Calculated properties

Task: estimate the r2SCAN+rVV10 result for initially bare (001)-oriented monoclinic WO3 with 1.8 × 10¹⁴ S atoms/cm² incorporated in place of O (cell area 1.08 nm²).
Answer: E_VBM − E_vac for the upper half of the slab -7.70 eV and LUMO level of the upper half of the slab relative to vacuum -6.41 eV

Q: What does PBEsol on r2SCAN geometries give for a substitutional Nb impurity at the Ta site in tantalum monocarbide (Fm-3m) (remark: not checked against measurements)?
A: The defect formation energy of dissolved Nb, chemical potentials fixed by bulk Nb and bulk Ta is 0.07 eV.

Q: What does DFT (r2SCAN) give for a substitutional S impurity at the N site paired with a substitutional F impurity at the N site in wurtzite gallium(III) nitride (net magnetization 0 μB (q = +3), 1 μB (q = +2), metastable geometry for q = +3) (remark: one charge is never the lowest (negative U); the pair isn't bound at some charges; such energies were too low in their lab check)?
A: The optical ionization energy (vertical) for electron detrapping from charge +2 is 2.27 eV and the vertical emission energy for radiative hole capture at charge state +2 is 0.10 eV.

Q: What does rev-vdW-DF2 give for trimethyl indium adsorbed on the bare (110) facet of RuO2 (coverage 0.85 per nm², reacted: split into InC2H6 (on O) and CH3 (on O), 1 In-C bond opened) (remark: the same calculation in r2SCAN+rVV10 missed its lab check; other products may be lower)?
A: The reactive adsorption energy from the gas (negative if exothermic) is -2.95 eV.

Q: What does r2SCAN+rVV10//rev-vdW-DF2 give for AlH(CH3) adsorbed on Al-terminated Al3Ti(110) precovered with 17.9 Ti per nm² (A = 1.4 nm²) (remark: the same calculation in rev-vdW-DF2 missed its lab check on clean surfaces; the program warned about an electronic state)?
A: The E_f relative to Al(s) and CH4(g) is -2.40 eV and the adsorption energy difference from the bare surface (positive if weaker) is -2.19 eV.

Q: What does r2SCAN with half a core hole give for an O atom (neighbours Ga at 1.87 Å (which has 4 O), Ga at 1.97 Å (4 O), In at 2.27 Å (5 O), In at 2.47 Å (6 O); 1.48 Å from the defect) at an O vacancy (charge +2; the missing O was bonded to 3 Ga; nearest metals Ga at 1.6 Å, Ga at 2.0 Å, Ga at 2.1 Å, In at 2.9 Å and Ga at 3.6 Å) in amorphous In-Ga-O with In:Ga = 1:5 (1 eV broadening, energies calibrated against the measured ZnO peak) (remark: not checked against measurements; a learned potential made the glass)?
A: The cross section at the 1st of 2 maxima in the O K-edge NEXAFS spectrum is 1.59 Mb and the peak absorption cross section at the oxygen K edge (2nd peak out of 2) is 0.71 Mb.

Q: What does rev-vdW-DF2 give for OH adsorbed on Ir(100) (A = 1.19 nm²)?
A: The work function Φ at 11.8 nm⁻² is 5.30 eV, the layer-averaged Bader charge of the adsorbates at a surface density of 11.8 nm⁻² is -0.39 e, the work function Φ at 13.4 nm⁻² is 5.18 eV, the layer-averaged Bader charge of the adsorbates at a surface density of 13.4 nm⁻² is -0.39 e, the work function Φ at 14.3 nm⁻² is 5.24 eV and the layer-averaged Bader charge of the adsorbates at a surface density of 14.3 nm⁻² is -0.39 e.

Q: What does PBEsol on rescaled r2SCAN geometries give for a free-standing (100) nanofilm (thickness 1.35 nm) of hafnium mononitride (Fm-3m) (6-layer slab) (remark: not checked against measurements)?
A: The formation energy per atom relative to the parent bulk crystal at 0 K is 0.178 eV/atom and the effective surface energy γ_eff at 0 K (excess energy per nominal area) is 1.70 J/m^2.

Q: What does DFT (r2SCAN) give for a substitutional Sr impurity at the Hf site paired with a substitutional N impurity at the O site in ordered Hf0.5Zr0.5O2 (Pc) (ferroelectric orthorhombic phase with alternating (001) planes of Hf and Zr, q = +1, at the O site neighboring 2 Hf at 2.04–2.13 Å and 1 Zr at 2.17 Å) (remark: such values missed their lab check)?
A: The initial-state O 1s core-level binding-energy shift relative to the perfect crystal (single atom 3.2 Å from the defect center, lower value of the 2 inequivalent sites at that distance) is -0.31 eV, the initial-state chemical shift of the oxygen 1s binding energy, referenced to the perfect lattice, for the atom with the higher value of 2 distinct kinds lying 3.2 Å from the centre of the defect is 0.28 eV, the initial-state O 1s core-level binding energy shift relative to pristine bulk for an atom 3.4 Å from the defect center (3rd highest value among 3 inequivalent site types at that distance) is -0.26 eV, the O 1s BE shift vs. defect-free bulk in the initial-state approximation (single atom 3.4 Å from the defect centre, 2nd highest in value of 3 environments at this distance) is 0.17 eV, the initial-state O 1s core-level binding-energy shift relative to the perfect crystal (single atom 3.4 Å from the defect center, highest value among 3 inequivalent sites at that distance) is 0.33 eV and the initial-state O 1s BE shift vs. pristine bulk (one atom, 3.6 Å from defect center) is -0.22 eV.

Q: What does PBEsol on HSE06 geometries give for a substitutional Pd impurity at the Zn site in wurtzite zinc(II) oxide (charge +2, spin 1, about C3v symmetry, nucleus: O with 1 Pd at 2.01 Å and 3 Zn at 2.05 Å, 2.01 Å from the atom with the most spin)?
A: The ¹⁷O hyperfine coupling (Axx + Ayy + Azz)/3 is -1.71 MHz, the anisotropic part b of the ¹⁷O hyperfine interaction (A∥ = a_iso + 2b) is 1.65 MHz, the e²qQ/h for ¹⁷O is -4.97 MHz and the ∫(ρ↑ − ρ↓) dV over the atom's Voronoi cell is 0.018 electrons.

Q: What does PBEsol at r2SCAN's lattice give for F in an interstitial position paired with a Si vacancy defect in 4H-silicon carbide (4H polytype, charge -1, Cs symmetry, atom: the defect's F, with 1 C as neighbours) (remark: the ground state's spin is unsure)?
A: The Einstein wavenumber ν̃_E in the stiffest direction with the remaining atoms held fixed is 609 cm⁻¹.

Q: What does B3LYP-D4/C-PCM give for the third transition state in the aqueous cleavage of the Si-C bond of SiF3-CH2OH (a cluster model of a low-k film, as made or after a plasma) by F⁻ (3 further explicit waters, etchant at 1 mol/L, associative path; at this point: Si-C breaks and H transfer)?
A: The distance between the central Si and the leaving C is 2.248 angstrom and the imaginary frequency magnitude is 1505 cm⁻¹.

Task: estimate the ωB97M-V/C-PCM//B3LYP-D4 result for the combined attack of HF and H3O⁺ on a SiF3-NHSi(CH3)3 cluster representing SiCN with Si–N bond rupture in aqueous medium (reactants plus 3 explicit H2O, preformed etchant complex conc. 1 M, associative mechanism) (remark: this method missed its lab check; no saddle was found, so a constrained structure stands in for it).
Answer: ΔG‡(TS1) vs. separated reactants (Si–F formation + H transfer, 25 °C) 39.5 kJ/mol

Task: estimate the r2SCAN on HSE06 geometries result for Bi on Si's site in beta-Si3N4 (P63/m) (charge 0, spin 1/2, about Cs symmetry, nucleus: Si with 4 N at 1.69 to 1.76 Å, 1.69 Å from the atom with the most spin, mean of 2 alike) (remark: this charge is never the stable one; the isotropic part lacks core polarization).
Answer: ²⁹Si isotropic hyperfine coupling constant 9.06 MHz and silicon-29 dipolar hyperfine coupling constant (A∥ − A_iso)/2 -0.93 MHz

Q: What does transition-state theory on rev-vdW-DF2//r2SCAN+rVV10 give for the reaction Zn(C2H5)2(g) → ZnC2H5* + C2H5* (dissociative adsorption; ZnC2H5 goes to the P atom and C2H5 to the In atom) at two bonded surface atoms (bare In and bare P) on clean (110) InP (simulation cell of area 1.47 nm²) (remark: r2SCAN+rVV10 missed its lab check on barriers; a lower path may exist)?
A: The log10(kf/s⁻¹) at 400 °C starting from the adsorbed pre-reaction complex is 10.5, the log10(kf/s⁻¹) at 550 °C starting from the adsorbed pre-reaction complex is 10.9 and the log10(kf/s⁻¹) at 700 °C starting from the adsorbed pre-reaction complex is 11.2.

Q: What does ωB97M-V/SMD//B3LYP-D4 give for the aqueous cleavage of the Ge-O bond of GeH2(SiH3)-OH (a cluster model of SiGe) by water (3 further explicit waters, in pure water, associative path) (remark: this method missed its lab check)?
A: The maximum Gibbs energy rise from the reactants or any minimum to a later transition state at 25 °C is 104.3 kJ/mol and the log10 of the reaction rate per bond in 1/s from the Eyring equation for pure water at 25 °C is -5.5.

Task: estimate the r2SCAN+rVV10 result for a zero-bias MIM junction of FE ZrO2(001) (Pca2_1) with W(110) on both sides (8 cation planes thick, bcc W strained to fit the film, abrupt single-domain model, polarization counted from cubic fluorite, with 1/2 N added for each outermost cation at its top interface, polarized away from the top interface, at the interface that the polarization points away from) (remark: not checked against measurements).
Answer: areal density of Zr(film)–W(electrode) contacts 25.0 per nm², length of the shortest contact between zirconium in the film and tungsten in the electrode 3.00 angstrom and average Zr(film)–W(electrode) bond length 3.53 angstrom

Task: estimate the DFT-PBEsol result for Ti-doped tetragonal Hf0.5Zr0.5O2 (P42/nmc) with 12.5% of the cation sites substituted (lattice-matched to the polar phase's (111) plane under -2% biaxial strain, own minimum-energy orientation, cation disorder from a single Hf14Zr14Ti4O64 SQS) (remark: the same calculation in r2SCAN+rVV10 missed its lab check; the tetragonal cell is distorted, and is tetragonal only on average; linear only in small fields).
Answer: one third of the trace of the static dielectric tensor at fixed strain 41.0, zero-frequency out-of-plane permittivity, strain-clamped, with the fourfold axis roughly 55° from the film normal 46.5, lowest principal static κ at fixed strain 20.8, ε2^S (static, ε1^S ≤ ε2^S ≤ ε3^S, principal values) 44.0 and maximum principal static dielectric constant, strain-clamped 58.3

Q: What does ωB97M-V//ωB97X-D3(BJ) give for the ligand-exchange pathway from BBr(CH2CH3)2 + Zn(C2H5)2 to B(CH2CH3)3 + Zn(C2H5)Br in the gas phase (remark: not checked against measurements)?
A: The molar reaction enthalpy ΔrH at T = 298 K is -97.3 kJ/mol, the ΔGr at 1 bar and 100 °C is -89.4 kJ/mol, the ΔGr at 1 bar and 200 °C is -87.3 kJ/mol, the ΔGr at 1 bar and 300 °C is -85.1 kJ/mol and the ΔGr at 1 bar and 400 °C is -83.0 kJ/mol.

Task: estimate the DD-PBE0 on HSE06 geometries result for a substitutional Mg impurity at the Ga site paired with a substitutional C impurity at the O site in β-gallia (charge: +2 e, spin: 1/2, sites: O (CN = 3, mean d(O–Ga) = 1.91 Å) and Ga (CN = 6, mean d(Ga–O) = 2.00 Å), approx. symmetry: C1).
Answer: net spin magnetization summed over all C sites 0.66 electrons, net spin magnetization summed over all Ga sites 0.08 electrons, net spin magnetization summed over all Mg sites 0.01 electrons and net spin magnetization summed over all O sites 0.26 electrons

Q: What does DFT-PBEsol give for the band of the antisymmetric C-H stretch of CH3 bonded to Al (4 modes per cell) at the reacting site after the step O-SiMe3* + AlMe3 → O-AlMe2* + SiMe4 (earlier: SiMe3(NMe2) binds at O-H and loses NMe2 as HNMe2) on Q³ α-cristobalite SiO2(101) surface (4.9 SiOH nm⁻²) (simulation cell of 1.6 nm²) (remark: not checked against measurements; the product may have lower forms; rough, from few k-points)?
A: The total in-plane IR intensity per cell (both components added) is 36 km/mol.

Q: What does rev-vdW-DF2 give for an ordered monolayer of the phosphonic acid C4H11O3P (R-PO(OH)2 → RPO3H* + ½ H2, R = butyl) on adsorbate-free TiC(100) (areal density 3.57 nm⁻², 1-molecule supercell) (remark: this kind of calculation missed its lab check)?
A: The film thickness from the topmost atom of the uncoated substrate to the topmost atom of the monolayer, ignoring hydrogen is 5.9 angstrom.

Task: estimate the rev-vdW-DF2 result for the band of the O-H stretch of hydrogen-bonded OH bonded to two Zn (one mode per cell) at the reacting site after the step O-SiH2(NEt2)* + H2O → O-SiH2(OH)* + HNEt2 (earlier: SiH2(NEt2)2 binds at O-H and loses NEt2 as HNEt2) on a-InGaZnO4 with 6.9 surface OH sites per nm² (simulation cell of 1.2 nm²) (remark: not checked against measurements; one small patch, and a learned potential made the glass; the product may have lower forms).
Answer: IR intensity per cell from the dynamic dipole normal to the surface 46 km/mol

Q: What does r2SCAN on r2SCAN+rVV10 geometries give for reacted acetylacetone (enol) (split into C5H7O2 (on Y) and H (on O)) on C-type (bixbyite) Y2O3(111) without adsorbates (coverage 0.52 × 10¹⁴ cm⁻²) (remark: other products may be lower)?
A: The change in vacuum level on adsorption (after minus before) is -0.48 eV.